Formula & System & Functional & Remark & Mean absolute C_Q(⁶⁷Zn) (all sites) [MHz] & Mean absolute ⁶⁷Zn quadrupolar coupling constant C_Q over the 14 sites coordinated by 4 O atoms [MHz] & Mean absolute ⁶⁷Zn quadrupolar coupling constant C_Q over the 10 sites coordinated by 5 O atoms [MHz] \\
\hline
amorphous InGaZnO4 & 24 Zn atoms, defect-free, quenched sample 6 & HSE06 on r²SCAN geometries & such values missed their lab check; a learned potential made the glass & 21.8 & 23.7 & 19.0 \\